Computed values

CaY2Sn (P4/mmm); DFT (PBEsol); cell volume per atom 27.8 Å^3/atom